Crystal; Space group; System; Theory; Remark; net spin magnetization integrated over the cell [μB]; Largest local magnetic moment (spin contribution) [μB]
Mo2VReTe8; Imm2; Mo_i⁰ center, 24-atom supercell; LDA; doubtful: the moment doesn't fit the electron count, so bands are partly filled on this k-mesh; 0.912; 0.845
Sr2CuO2Cl; R-3m; N_O center, substitution level 1/8; r2SCAN; -; 1; 0.436